DFT results

Task: estimate the HISS result for a +2 charged peroxide defect (self-trapped holes) in amorphous indium gallium zinc oxide (In:Ga:Zn = 3:2:1) (located within a few Å of an O atom contributing to the VBM, whose bonds to In were originally 2.01, 2.04 and 2.11 Å long) (remark: a learned potential made the glass; not checked against measurements, and a related check on crystals missed; a single hole may be bound too weakly; one site in one model).
Answer: effective correlation energy U -0.70 eV

Task: estimate the r2SCAN meta-GGA result for a +2 charged peroxide defect (self-trapped holes) in amorphous indium gallium zinc oxide (In:Ga:Zn = 2:3:1) (localized within a few Å of an O site at the valence band maximum, originally coordinated by Ga, Zn and In at 1.86, 1.88 and 2.06 Å, respectively) (remark: a learned potential made the glass; not checked against measurements, and a related check on crystals missed; a single hole may be bound too weakly; one site in one model; includes a lasting rearrangement of the glass; a lower form of another sort isn't counted; the holes would rather be in the valence band).
Answer: effective correlation energy U 0.00 eV

Task: estimate the TASK result for an O vacancy near the interface of SiO₂ on Si₀.₇₅Ge₀.₂₅(110) at the in-plane lattice constant of Si (layer: amorphous SiO₂, distance from interface 2: 0.6 Å, bonded atoms: 2 Si) (remark: one site in one model; not converged with the cell's size; the same calculation in HSE06 missed its lab check).
Answer: effective correlation energy U (charge +1) -2.59 eV

Q: What does HISS give for oxygen vacancy (V_O) in the vicinity of the Al₂O₃/Si(001) interface (Al₂O₃/Si(001) interface 1 (upper Si face), 4.3 Å into the a-Al₂O₃, site coordinated by 3 Al) (remark: one site in one model; includes a wider rearrangement of the stack; not converged with the cell's size; an unsure charge correction; a lower structure may be missing; the same calculation in HSE06 missed its lab check)?
A: The effective correlation energy U (charge +1) is -1.05 eV.